| Formula | System | Theory | Remark | Lattice thermal conductivity κL at 300 K for a boundary mean free path of 20 nm [W m-1 K-1] | Lattice thermal conductivity κL at 300 K for a boundary mean free path of 100 nm [W m-1 K-1] | Lattice thermal conductivity κL at 300 K for a boundary mean free path of 1000 nm [W m-1 K-1] |
|---|---|---|---|---|---|---|
| 4H-SiC | substitutional platinum impurity at the carbon site, polytype 4H, cubic (k) C site, charge state +2, N_def = 1E20 cm^-3, direction-averaged, carrier scattering of phonons omitted | PBEsol (partly with r²SCAN force constants) + T-matrix and Boltzmann transport | the same calculation in r2SCAN missed its lab check on dopants that give free carriers; the defect's scattering is probably a little low; from a small supercell, whose images affect the defect strongly | 23.0 | 46.5 | 71.1 |